First-principles data

Compound  Symmetry  Theory  Result
BiTlO2  P2/c, No. 13  G0W0 with the Wannier-Mott model (from r2SCAN)  energy of the lowest direct exciton by G0W0 and the Bethe-Salpeter equation 2.07 eV
SrK2Br3Cl  C2, No. 5  G0W0 with the Bethe-Salpeter equation (from r2SCAN)  energy of the lowest direct exciton by G0W0 and the Bethe-Salpeter equation 6.51 eV; theoretical binding energy of the exciton that the optical gap counts 0.66 eV
SrBi2O6  P-31m  G0W0 with the Bethe-Salpeter equation (from r2SCAN)  energy of the lowest direct exciton by G0W0 and the Bethe-Salpeter equation 2.87 eV; theoretical binding energy of the exciton that the optical gap counts 0.46 eV